## MgFeTi(PO4)3 [R3c]
r²SCAN+U results
cell volume per atom: 12 A^3/atom

## Hf24Ge15Bi [Imm2]
r²SCAN results
B0: 140 GPa

## ZnGa5O8(100) surface [F-43m]
r²SCAN results
remark: perhaps lowered by a distortion
γ_surf: 0.5 J/m2

## Ga4GeSb2Te [I-4]
G0W0 with spin-orbit coupling results
calculated bandgap: 0.8 eV

## monoclinic HfO2 [P21/c], yttrium substituting for hafnium
the study of a defect (r²SCAN, against HSE06's band edges, with one trapped carrier's self-interaction removed) results
energy of formation of the defect with the Fermi energy at the gap centre, in the growth limit that favours it: -0.02 eV

## ordered Mg0.25Cd0.75O [P-43m]
r²SCAN results
electronic part of the relative permittivity at the r²SCAN level: 4.86

## NdMoBO6 [P21/c]
r²SCAN results
G: 40 GPa
E-modulus: 103 GPa

## Th3Pd6As5 [Pmmn]
r²SCAN results
cell volume per atom: 19 A^3/atom

## calcite-type AlBO3
G₀W₀@r²SCAN results
calculated direct QP gap minus fundamental QP gap (G_0W_0, SOC included): 0.13 eV

## LaGaTe2 [P21/m]
r²SCAN+rVV10 results
mass per unit volume: 6.56 g cm⁻³
energy relative to the most stable decomposition products: 23 meV/atom
cohesive energy per atom: 4.33 eV/atom

## NaHoTe2 [R-3m]
r²SCAN+rVV10 results
cell volume per atom: 31 A^3/atom

## Li2Zn5Si5O16(01-1) surface [P1]
r²SCAN+U results
remark: may be polar
γ_surf: 1.1 J/m2

## Y6Bi17RhO36 [P1]
r²SCAN results
formation energy: -1.8 eV/atom

## Ca2Ga2GeO7 [P-421m]
HSE06 results
calculated bandgap: 4.9 eV

## CeAsO [I4/mmm]
r²SCAN results
remark: the magnetic order is undecided
highest magnetic moment on any atom: 0.69 μ_B
magnetic polarization J: 0.14 T
abs((N_↑ − N_↓)/(N_↑ + N_↓)) at EF: 88 %
lowest energy among non-FM spin configurations, referenced to FM: 4 meV per magnetic atom

## Sc2(CN2)3 [R-3c], start: r²SCAN
GW (G₀W₀@r²SCAN) results
calculated bandgap: 5.6 eV

## Pb2CrO5 [C2/m]
r²SCAN results
electronic part of the relative permittivity at the r²SCAN level: 4.92

## Mg8Hg3RhS12(11-1) surface [P1]
r²SCAN results
γ_surf: 0.6 J/m2

## Hf4Zr3B2C4N2 [C2/m], no spin
r²SCAN results
mass per unit volume: 8.77 g cm⁻³
cohesive energy per atom: 7.02 eV/atom
density of states at the Fermi level: 0.357 per eV per atom

## CaMnO3 [Pnma]
r²SCANh results
highest magnetic moment on any atom: 2.49 μ_B
magnetic polarization J: 0.00 T
lowest energy among non-FM spin configurations, referenced to FM: -35 meV per magnetic atom
measured: ordered moment = 2.6 μB (perovskite, for Mn, neutron diffraction)

## CaY2Te4 [P2/m]
r²SCANh results
formation energy: -1.8 eV/atom

## monoclinic Dy2O3 [C2/m], lithium interstitial
r²SCAN results
remark: may include the filling of a band
binding energy of a single interstitial Li atom: -1.98 eV
voltage on addition of one Li atom: -1.98 V

## VFe4Co(213) surface [P4/mmm]
r²SCAN results
γ_surf: 2.8 J/m2

## Al2GeTe [I-42d], neutral Al vacancy
r²SCAN with the RPA's correction results
RPA-corrected E_f(V_Al): 2.79 eV